DFT results

rhombohedral SnCr3Na3Se8 (space group R-3m); DFT-r2SCAN; mean electron mass: 0.21 m_e
triclinic MnNa2RbBr6 (space group P1); DFT-HSE06; sizes of the largest moments within atomic spheres (Mn): 3.96 μB
trigonal Al2AuNi3Hf2 (space group P3m1); DFT-r2SCAN; reflectance (450 nm): 45 %; reflectance (550 nm): 44 %; reflectance (633 nm): 37 %; reflectance (650 nm): 36 %
tetragonal AlZnPt2Y (space group I-4m2); DFT-r2SCAN; width of hyperbolic range: 0.00 eV; mean interband ε2 from 800 to 2500 nm: 38
rhombohedral In3Cu8Sc (space group R3m); DFT-r2SCAN; electrons per atom (filled shells, In 5p): 2.6; band centre from the Fermi level (filled shells, In 5p): -3.63 eV
monoclinic C9H14O6 (space group P21); r2SCAN+rVV10 shifted to the HSE06 gap; onset of direct absorption at 1 per μm: 6.51 eV; computed onset above band gap: 0.53 eV; onset of direct absorption at 10 per μm: 7.30 eV; direct absorption at 589 nm: 0.00 per μm; efficiency of an ideal solar cell 0.5 μm thick by direct absorption: 0.0 %
cubic GaFeMnW (space group F-43m); DFT-r2SCAN; energy of formation: 0.03 eV/atom
EuGaSn (space group P63/mmc); DFT-r2SCAN; reflectance (450 nm): 52 %; reflectance (550 nm): 54 %; reflectance (633 nm): 55 %; reflectance (650 nm): 56 %
monoclinic Mg2SrBa3Si4O14 (space group Cm); DFT-r2SCAN; elastic constant (C44): 42.9 GPa; elastic constant (C55): 45.2 GPa; elastic constant (C66): 41.9 GPa; elastic constant (C15): -0.3 GPa; elastic constant (C25): -1.2 GPa; elastic constant (C35): -1.9 GPa
ZrTiS4 (space group C2/m); r2SCAN+rVV10; electron mass (along b): 0.55 m_e; electron mass (along c): 0.63 m_e; electron mass (normal to the bc plane): 2.1 m_e
trigonal IrInBaO6 (space group P312); DFT-r2SCAN; density: 6.22 g/cm³
chalcopyrite AlLiTe2; r2SCAN+rVV10 shifted to the HSE06 gap; refractive index at 589 nm (across c): 2.55; refractive index at 589 nm (along c): 2.57